cyclo[C(CH3)(NCH3)N(CH3)Si]* → SiC(CH3)(NCH3)2* on Ir(111); optB88-vdW//rev-vdW-DF2 (remark: not checked against measurements); reaction energy (each species adsorbed separately): 2.22 eV
dissociation of adsorbed CH3CH into adsorbed CH2CH and an adsorbed H atom on Ni-terminated δ-Ni2Si(100) (axes b < a < c); RPBE//rev-vdW-DF2 (remark: not checked against measurements); reaction energy (each species adsorbed separately): 0.05 eV
SiClCH3(ads) → CH3(ads) + SiCl(ads) on Co(0001); r2SCAN+rVV10//rev-vdW-DF2 (remark: not checked against measurements); reaction energy (each species adsorbed separately): 0.26 eV
bare Ru(0001), reaction Ru(dmbd)(CO)3 → Ru(dmbd)(CO)2* + CO* (Ru(dmbd)(CO)3 = tricarbonyl(2,3-dimethylbutadiene)ruthenium), 1.01 nm² cell; rev-vdW-DF2//r2SCAN+rVV10 (remark: not checked against measurements); reaction energy (from the separated reactants to the adsorbed products, with the surface annealed): -3.95 eV
amorphous Si3N4 with 4.3 NH2 and 4.3 NH per nm², reaction N-H* + Si3H8 → N-SiH(SiH3)2* + H2, 1.16 nm² cell; rev-vdW-DF2//r2SCAN+rVV10 (remark: not checked against measurements; its edge-sharing tetrahedra may be unusually reactive; one patch of a glass that a learned potential made; the slab has a lower form); reaction energy (from the separated reactants to the adsorbed products): -0.69 eV; reaction energy (from the separated reactants to the separated products): -0.61 eV; desorption energy of the gaseous product: 0.09 eV
hydrogen transfer from adsorbed CHCHCH to the Si-terminated (10-11) surface of hexagonal MoSi2 to form adsorbed CHCCH; rev-vdW-DF2 (remark: not checked against measurements); reaction energy (each species adsorbed separately): 0.21 eV
the reaction SiO* → O* + Si* on Ru/Si-terminated CsCl-type RuSi(110); r2SCAN+rVV10//rev-vdW-DF2 (remark: not checked against measurements; a pose that displaces a surface atom is lower); reaction energy (each species adsorbed separately): 0.33 eV
amorphous SiO2 with 4.1×10¹⁴ OH/cm², reaction O-H* + O-Hf(OMe)3* → (O)2Hf(OMe)2* + MeOH (later ligand exchange; following O-H* + Hf(OMe)4 → O-Hf(OMe)3* + MeOH; the grafted Hf is bonded to one O and two OH of the surface), 1.45 nm² cell; ωB97M-V//r2SCAN+rVV10 (remark: not checked against measurements; one patch of a glass that a learned potential made); reaction energy (to the separated products): 0.51 eV; reaction energy (to the adsorbed products, before desorption): -0.22 eV; desorption energy of the gaseous product: 0.73 eV
SiHI* ⟶ SiI* + H* at the Si-terminated (011) facet of PtSi (lattice constants b < a < c); rev-vdW-DF2 (remark: not checked against measurements); reaction energy (each species adsorbed separately): -0.49 eV
otherwise H-covered 4H-SiC(11-20), reaction SiH2(g) → SiH2* (addition to dangling bonds; one Si atom bonds to the bare site) at a bare Si atom, a neighbouring C bears H, 1.07 nm² cell; r2SCAN+rVV10 (remark: not checked against measurements; a structure isn't fully relaxed); reaction energy (from the separated reactants to the product): -2.75 eV
the reaction CH3N(CH)CH3* → CH3N(C)CH3* + H* on Cu(111); r2SCAN+rVV10//rev-vdW-DF2 (remark: not checked against measurements); reaction energy (each species adsorbed separately): -0.17 eV
reaction Ti(CH3)* + H* → Ti* + CH4* on Al-terminated γ-TiAl(110); r2SCAN+rVV10//rev-vdW-DF2 (remark: this method puts whole depositions too far uphill; the energy of spin polarization is rev-vdW-DF2's; the slab's lower magnetic state isn't used); reaction energy (each species adsorbed separately): 0.73 eV
reaction Si3H8* + Br* → SiH3SiH2SiH2* + HBr* on Si-terminated C54-TiSi2(111) precovered with 8.8 Br per nm², 1.36 nm² cell; optB88-vdW//rev-vdW-DF2 (remark: not checked against measurements; the surface itself rearranges; the layer rearranges into a lower form than its reference; it may split as it lands; an adsorbed state may be short-lived; the layer rearranges into a higher form than its reference, and a lower one may exist; the layer has a lower arrangement that the search missed; the search may have missed a lower arrangement of the layer; may include a further rebuilding of the surface; the layer is metastable); reaction energy (each species adsorbed separately): 1.03 eV
bare W(110), reaction HfCp(NMe2)3 → C11H22HfN3* + H* (by C-H scission; HfCp(NMe2)3 = (cyclopentadienyl)tris(dimethylamido)hafnium) at a full inhibitor layer of HCOOH (bound by HCOOH → CHO2* + ½ H2; 7.4 per nm²), less one molecule per cell,, 1.48 nm² cell; r2SCAN+rVV10 (remark: not checked against measurements; a product has no bond to the surface, and might desorb); reaction energy (from the separated reactants to the adsorbed products): -0.24 eV
dissociation of adsorbed SiHSiH into 2 adsorbed SiH on Mo(321); r2SCAN+rVV10//rev-vdW-DF2 (remark: not checked against measurements); reaction energy (each species adsorbed separately): -0.28 eV
non-crystalline SiCN hydrogenated to 39 at.% H (cell formula Si36N22C28H54), reaction Si-C + H2 → Si-H + H-C of one molecule with one Si-C bond, mean over 3 typical bonds; PBE0-D3(BJ) on r2SCAN+rVV10 geometries (remark: the same calculation in r2SCAN+rVV10 missed its lab check on reaction energies; the glass is a bond-switching model); reaction energy (from the free gas and the empty glass, negative if favourable): 1.44 eV
Cl-covered Ta(110) (4.9 Cl atoms per nm² on the terrace), etch step *TaCl3 + *Cl → TaCl4(g) (the Ta is an adatom, and takes Cl from the terrace), 1.23 nm² cell; rev-vdW-DF2//r2SCAN+rVV10 (remark: not checked against measurements); reaction energy (to the adsorbed product in its lowest form found): 0.20 eV
surface reaction AlH(CH3)2Cl_ads → AlH(CH3)2_ads + Cl_ads on IrAl(110), Al/Ir termination; rev-vdW-DF2 (remark: this method puts whole depositions too far uphill; a bond is so stretched that an adsorbate may be little more than its pieces); reaction energy (each species adsorbed separately): 0.23 eV
the reaction SiCl2OCH3* → SiClOCH3* + Cl* on Si-terminated NbSi2(10-12); rev-vdW-DF2 (remark: not checked against measurements); reaction energy (each species adsorbed separately): -0.15 eV
RuAl(110) with 6.0 Cl per nm² on its terrace, etch step *AlCl2 + *Cl → AlCl3(g) (the Al is an adatom, and takes Cl from the terrace), 1.00 nm² cell; RPBE//r2SCAN+rVV10 (remark: not checked against measurements; its electronic state is in doubt; r2SCAN+rVV10's magnetism here may be an artefact); reaction energy (to the separated products): 0.65 eV; reaction energy (to the adsorbed products, before desorption): -0.01 eV; desorption energy of the gaseous product: 0.66 eV; reaction energy (to the adsorbed product in its lowest form found): 0.08 eV; desorption energy of the gaseous product (from its lowest adsorbed form found): 0.57 eV
amorphous Al2O3 with 7.2 OH per 100 Å² of surface, reaction C4H10O3P* + H2 → BuPO3H2 + H* at a full inhibitor layer of butylphosphonic acid (bound by BuPO3H2 + OH* → PC4H10O3* + H2O; 5.4 per nm²), 1.11 nm² cell; optB88-vdW//r2SCAN+rVV10 (remark: r2SCAN+rVV10 missed its lab check on layers' densities and losses; one patch of a glass that a learned potential made; the reference surface relaxed to a lower form; the slab has a lower form); reaction energy (from the separated reactants to the adsorbed products): 1.55 eV
O2_ad → 2 O_ad on Ni(111); optB88-vdW//rev-vdW-DF2 (remark: not checked against measurements); reaction energy (each species adsorbed separately): -3.27 eV
the reaction CH3CH* → CH3* + CH* on Si-terminated MnP-type RhSi(011) (axes b < a < c); optB88-vdW//rev-vdW-DF2 (remark: not checked against measurements); reaction energy (each species adsorbed separately): 0.40 eV
Si0.5Ge0.5(100)-(2×1), with one Cl on each dimer atom, etch step (*Si)SiCl3 + *Ge-Cl → *Si-*Ge + SiCl4(g), where the two that stay were already bonded before the step (SiCl4 leaving, with a neighbour's Cl; once the site has reacted with 2 HCl), 1.22 nm² cell; RPBE//r2SCAN+rVV10 (remark: r2SCAN+rVV10 missed its lab check on desorption; includes the strain of a crowded layer; one random arrangement of the alloy); reaction energy (to the separated products): -1.46 eV; desorption energy of the gaseous product: -0.63 eV